We ran CCSD(T)//ωB97X-D3(BJ) on the reaction GeFI3(g) + e⁻ → GeFI2⁺(g) + I(g) + 2e⁻ (remark: not checked against measurements) and found that its thermochemical threshold energy at 0 K is 10.40 eV. We ran ωB97M-V//ωB97X-D3(BJ) on the gas-phase dissociative electron attachment e⁻ + PtF → Pt⁻ + F (remark: not checked against measurements; unsure, as CCSD(T) disagrees) and found that its thermochemical threshold energy at 0 K is 1.87 eV. We ran ωB97M-V//ωB97X-D3(BJ) on dissociative ionization of gaseous Ta(SH) by electron impact yielding Ta⁺ + SH + 2 e⁻ (remark: not checked against measurements; a ground state's spin is unsure; an atom's spin-orbit lowering may be too small) and found that its thermochemical threshold energy at 0 K is 10.90 eV. We ran PBE0-D3(BJ)//ωB97X-D3(BJ) on the gas-phase dissociative electron attachment e⁻ + GeMe3(StBu) → GeMe3 + StBu⁻ (remark: not checked against measurements) and found that its thermochemical threshold energy at 0 K is 1.41 eV. We ran B2GP-PLYP-D3(BJ)//ωB97X-D3(BJ) on the gas-phase dissociative ionization e⁻ + GaH2Cl → GaH2⁺ + Cl + 2 e⁻ (remark: not checked against measurements) and found that its thermochemical threshold energy at 0 K is 11.50 eV. When the gas-phase reaction e + Rh(CO)3(NO) → CO⁺ + Rh(CO)2(NO) + 2e is calculated with r²SCAN-D4//ωB97X-D3(BJ) (remark: not checked against measurements), the thermochemical threshold energy at 0 K is 15.04 eV. We ran r²SCAN-D4//ωB97X-D3(BJ) on the gas-phase ion-pair formation e⁻ + Ga(OMe) → Ga⁺ + OCH3⁻ + e⁻ (remark: not checked against measurements) and found that its thermochemical threshold energy at 0 K is 8.73 eV. We ran ωB97M-V//ωB97X-D3(BJ) on the gas-phase DEA reaction InF(NH2)2 + e⁻ → In(NH2)2 + F⁻ (remark: not checked against measurements) and found that its thermochemical threshold energy at 0 K is 1.58 eV.